Computed values

Q: What does r²SCAN give for IrOsGdSi2 in I-4m2?
A: The EFG tensor eigenvalue Vzz for Gd is -13.9 ×10²¹ V/m², the asymmetry parameter η of the Gd EFG tensor is 0.00, the absolute value of eQV_zz/h at the gadolinium nucleus is 428 MHz, the maximum gadolinium nuclear quadrupole resonance (NQR) frequency is 214 MHz, the EFG tensor eigenvalue Vzz for Si is -1.43 ×10²¹ V/m² and the asymmetry parameter η of the Si EFG tensor is 0.71.